{"compound": "Cu₂AgPSe₄", "space_group": "Pmn2₁", "system": "temperature: 300", "method": "Boltzmann equation in PET-MAD, on a structure that the potential relaxed and DFT didn't", "coherence (tunnelling) conductivity normalised to total κ_L at 300 K (BTE, MLIP force constants) [%]": 25, "four-phonon scattering fraction for heat-carrying phonons at 300 K (BTE, MLIP) [%]": 21, "MFP below which phonons contribute 50% of κ_lat at 300 K (ML potential, BTE) [nm]": 14.6}
{"compound": "Rb3Ag3P2", "space_group": "R-3m", "system": "temperature: 300", "method": "Boltzmann equation in PET-MAD, on a structure that the potential relaxed and DFT didn't", "coherence (tunnelling) conductivity normalised to total κ_L at 300 K (BTE, MLIP force constants) [%]": 19, "four-phonon scattering fraction for heat-carrying phonons at 300 K (BTE, MLIP) [%]": 19, "MFP below which phonons contribute 50% of κ_lat at 300 K (ML potential, BTE) [nm]": 9.3}
{"compound": "Sc₂GaO₆B", "space_group": "P2₁/m", "system": "temperature: 300", "method": "Boltzmann equation in PET-MAD, on a structure that the potential relaxed and DFT didn't", "coherence (tunnelling) conductivity normalised to total κ_L at 300 K (BTE, MLIP force constants) [%]": 3, "four-phonon scattering fraction for heat-carrying phonons at 300 K (BTE, MLIP) [%]": 4, "MFP below which phonons contribute 50% of κ_lat at 300 K (ML potential, BTE) [nm]": 30.7}
{"compound": "Cu₂ThP₂", "space_group": "Pnma", "system": "temperature: 300", "method": "Boltzmann equation in PET-MAD, on a structure that the potential relaxed and DFT didn't", "coherence (tunnelling) conductivity normalised to total κ_L at 300 K (BTE, MLIP force constants) [%]": 5, "four-phonon scattering fraction for heat-carrying phonons at 300 K (BTE, MLIP) [%]": 13, "MFP below which phonons contribute 50% of κ_lat at 300 K (ML potential, BTE) [nm]": 31.9}
{"compound": "Li₂GeMoN₄", "space_group": "Pmn2₁", "system": "temperature: 300", "method": "Boltzmann equation in PET-MAD, on a structure that the potential relaxed and DFT didn't", "coherence (tunnelling) conductivity normalised to total κ_L at 300 K (BTE, MLIP force constants) [%]": 1, "four-phonon scattering fraction for heat-carrying phonons at 300 K (BTE, MLIP) [%]": 4, "MFP below which phonons contribute 50% of κ_lat at 300 K (ML potential, BTE) [nm]": 72.4}
{"compound": "La₂AgRbTe₄", "space_group": "Cmcm", "system": "temperature: 300", "method": "Boltzmann equation in PET-MAD, on a structure that the potential relaxed and DFT didn't", "coherence (tunnelling) conductivity normalised to total κ_L at 300 K (BTE, MLIP force constants) [%]": 16, "four-phonon scattering fraction for heat-carrying phonons at 300 K (BTE, MLIP) [%]": 19, "MFP below which phonons contribute 50% of κ_lat at 300 K (ML potential, BTE) [nm]": 10.6}
{"compound": "CdLi₂SiO₄", "space_group": "I4̄2m", "system": "temperature: 300", "method": "Boltzmann equation in PET-MAD, on a structure that the potential relaxed and DFT didn't", "coherence (tunnelling) conductivity normalised to total κ_L at 300 K (BTE, MLIP force constants) [%]": 3, "four-phonon scattering fraction for heat-carrying phonons at 300 K (BTE, MLIP) [%]": 7, "MFP below which phonons contribute 50% of κ_lat at 300 K (ML potential, BTE) [nm]": 32.8}
{"compound": "Rh₂CaO₄", "space_group": "Fd3̄m", "system": "temperature: 300, grain: 20", "method": "Boltzmann equation in PET-MAD, on a structure that the potential relaxed and DFT didn't", "coherence (tunnelling) conductivity normalised to total κ_L at 300 K (BTE, MLIP force constants) [%]": 5, "four-phonon scattering fraction for heat-carrying phonons at 300 K (BTE, MLIP) [%]": 2, "MFP below which phonons contribute 50% of κ_lat at 300 K (ML potential, BTE) [nm]": 63.3, "direction-averaged κ_L for 20 nm grains at 300 K from the phonon BTE with an MLIP [W m⁻¹ K⁻¹]": 6.01}
{"compound": "VSm₂PO₈", "space_group": "Pc", "system": "temperature: 300", "method": "Boltzmann equation in PET-OMat, on a structure that the potential relaxed and DFT didn't", "coherence (tunnelling) conductivity normalised to total κ_L at 300 K (BTE, MLIP force constants) [%]": 25, "four-phonon scattering fraction for heat-carrying phonons at 300 K (BTE, MLIP) [%]": 8, "MFP below which phonons contribute 50% of κ_lat at 300 K (ML potential, BTE) [nm]": 11.2, "300 K lattice thermal conductivity (LTC) along a from the Peierls–Boltzmann equation using a machine-learned potential [W m⁻¹ K⁻¹]": 1.56, "MLIP-BTE κ_l ∥ b at 300 K [W m⁻¹ K⁻¹]": 1.53, "MLIP-based BTE lattice thermal conductivity along c at 300 K [W m⁻¹ K⁻¹]": 1.65}
{"compound": "PbFCl-type BaIF", "system": "temperature: 300", "method": "Boltzmann equation in PET-MAD, on a structure that the potential relaxed and DFT didn't", "coherence (tunnelling) conductivity normalised to total κ_L at 300 K (BTE, MLIP force constants) [%]": 8, "four-phonon scattering fraction for heat-carrying phonons at 300 K (BTE, MLIP) [%]": 15, "MFP below which phonons contribute 50% of κ_lat at 300 K (ML potential, BTE) [nm]": 6.6}
{"compound": "ordered LiNbTe₀.₅S₁.₅", "space_group": "P3m1", "system": "temperature: 300", "method": "Boltzmann equation in PET-MAD, on a structure that the potential relaxed and DFT didn't", "coherence (tunnelling) conductivity normalised to total κ_L at 300 K (BTE, MLIP force constants) [%]": 1, "four-phonon scattering fraction for heat-carrying phonons at 300 K (BTE, MLIP) [%]": 6, "MFP below which phonons contribute 50% of κ_lat at 300 K (ML potential, BTE) [nm]": 30.2}
{"compound": "pyrite-type RuTe₂", "system": "temperature: 300", "method": "Boltzmann equation in PET-MAD, on a structure that the potential relaxed and DFT didn't", "coherence (tunnelling) conductivity normalised to total κ_L at 300 K (BTE, MLIP force constants) [%]": 2, "four-phonon scattering fraction for heat-carrying phonons at 300 K (BTE, MLIP) [%]": 7, "MFP below which phonons contribute 50% of κ_lat at 300 K (ML potential, BTE) [nm]": 51.4}
{"compound": "InBiO₄", "space_group": "Cmmm", "system": "temperature: 300", "method": "Boltzmann equation in PET-MAD, on a structure that the potential relaxed and DFT didn't", "coherence (tunnelling) conductivity normalised to total κ_L at 300 K (BTE, MLIP force constants) [%]": 1, "four-phonon scattering fraction for heat-carrying phonons at 300 K (BTE, MLIP) [%]": 9, "MFP below which phonons contribute 50% of κ_lat at 300 K (ML potential, BTE) [nm]": 44.6}
{"compound": "PtPdMgO₄", "space_group": "Imma", "system": "temperature: 300", "method": "Boltzmann equation in PET-MAD, on a structure that the potential relaxed and DFT didn't", "coherence (tunnelling) conductivity normalised to total κ_L at 300 K (BTE, MLIP force constants) [%]": 1, "four-phonon scattering fraction for heat-carrying phonons at 300 K (BTE, MLIP) [%]": 5, "MFP below which phonons contribute 50% of κ_lat at 300 K (ML potential, BTE) [nm]": 70.9}
{"compound": "CuAu-type InCuS₂", "system": "temperature: 300", "method": "Boltzmann equation in PET-MAD, on a structure that the potential relaxed and DFT didn't", "coherence (tunnelling) conductivity normalised to total κ_L at 300 K (BTE, MLIP force constants) [%]": 1, "four-phonon scattering fraction for heat-carrying phonons at 300 K (BTE, MLIP) [%]": 28, "MFP below which phonons contribute 50% of κ_lat at 300 K (ML potential, BTE) [nm]": 147.6}
{"compound": "ordered K₀.₅Li₀.₅BeSb", "space_group": "P3̄m1", "system": "temperature: 300, grain: 50", "method": "Boltzmann equation in PET-MAD, on a structure that the potential relaxed and DFT didn't", "coherence (tunnelling) conductivity normalised to total κ_L at 300 K (BTE, MLIP force constants) [%]": 2, "four-phonon scattering fraction for heat-carrying phonons at 300 K (BTE, MLIP) [%]": 15, "MFP below which phonons contribute 50% of κ_lat at 300 K (ML potential, BTE) [nm]": 20.5, "direction-averaged κ_L for 50 nm grains at 300 K from the phonon BTE with an MLIP [W m⁻¹ K⁻¹]": 3.12}
{"compound": "BaB2S4", "space_group": "P4/nbm", "system": "temperature: 300", "method": "Boltzmann equation in PET-MAD, on a structure that the potential relaxed and DFT didn't", "coherence (tunnelling) conductivity normalised to total κ_L at 300 K (BTE, MLIP force constants) [%]": 2, "four-phonon scattering fraction for heat-carrying phonons at 300 K (BTE, MLIP) [%]": 5, "MFP below which phonons contribute 50% of κ_lat at 300 K (ML potential, BTE) [nm]": 21.9}
{"compound": "BaTe2O5", "space_group": "P212121", "system": "temperature: 300", "method": "Boltzmann equation in PET-MAD, on a structure that the potential relaxed and DFT didn't", "coherence (tunnelling) conductivity normalised to total κ_L at 300 K (BTE, MLIP force constants) [%]": 40, "four-phonon scattering fraction for heat-carrying phonons at 300 K (BTE, MLIP) [%]": 11, "MFP below which phonons contribute 50% of κ_lat at 300 K (ML potential, BTE) [nm]": 4.1}
{"compound": "LaSe₂", "space_group": "P2₁/c", "system": "temperature: 300", "method": "Boltzmann equation in PET-MAD, on a structure that the potential relaxed and DFT didn't", "coherence (tunnelling) conductivity normalised to total κ_L at 300 K (BTE, MLIP force constants) [%]": 6, "four-phonon scattering fraction for heat-carrying phonons at 300 K (BTE, MLIP) [%]": 7, "MFP below which phonons contribute 50% of κ_lat at 300 K (ML potential, BTE) [nm]": 16.5}
{"compound": "calcite-type InBO3", "space_group": "R-3c", "system": "temperature: 300", "method": "Boltzmann equation in PET-OMAD, on a structure that the potential relaxed and DFT didn't", "coherence (tunnelling) conductivity normalised to total κ_L at 300 K (BTE, MLIP force constants) [%]": 2, "four-phonon scattering fraction for heat-carrying phonons at 300 K (BTE, MLIP) [%]": 5, "MFP below which phonons contribute 50% of κ_lat at 300 K (ML potential, BTE) [nm]": 49.3}
{"compound": "ordered Cs₀.₅KLi₁.₅Sb", "space_group": "R3̄m", "system": "temperature: 300", "method": "Boltzmann equation in PET-MAD, on a structure that the potential relaxed and DFT didn't", "coherence (tunnelling) conductivity normalised to total κ_L at 300 K (BTE, MLIP force constants) [%]": 12, "four-phonon scattering fraction for heat-carrying phonons at 300 K (BTE, MLIP) [%]": 11, "MFP below which phonons contribute 50% of κ_lat at 300 K (ML potential, BTE) [nm]": 3.2}
{"compound": "BiCaK", "space_group": "P4/nmm", "system": "temperature: 300", "method": "Boltzmann equation in PET-MAD, on a structure that the potential relaxed and DFT didn't", "coherence (tunnelling) conductivity normalised to total κ_L at 300 K (BTE, MLIP force constants) [%]": 3, "four-phonon scattering fraction for heat-carrying phonons at 300 K (BTE, MLIP) [%]": 11, "MFP below which phonons contribute 50% of κ_lat at 300 K (ML potential, BTE) [nm]": 16.2}
{"compound": "LiTm2PS2", "space_group": "P63mc", "system": "temperature: 300", "method": "Boltzmann equation in PET-OMat, on a structure that the potential relaxed and DFT didn't", "coherence (tunnelling) conductivity normalised to total κ_L at 300 K (BTE, MLIP force constants) [%]": 2, "four-phonon scattering fraction for heat-carrying phonons at 300 K (BTE, MLIP) [%]": 9, "MFP below which phonons contribute 50% of κ_lat at 300 K (ML potential, BTE) [nm]": 33.1}
{"compound": "SrI₂", "space_group": "Pnnm", "system": "temperature: 300", "method": "Boltzmann equation in PET-MAD, on a structure that the potential relaxed and DFT didn't", "coherence (tunnelling) conductivity normalised to total κ_L at 300 K (BTE, MLIP force constants) [%]": 16, "four-phonon scattering fraction for heat-carrying phonons at 300 K (BTE, MLIP) [%]": 28, "MFP below which phonons contribute 50% of κ_lat at 300 K (ML potential, BTE) [nm]": 3.2}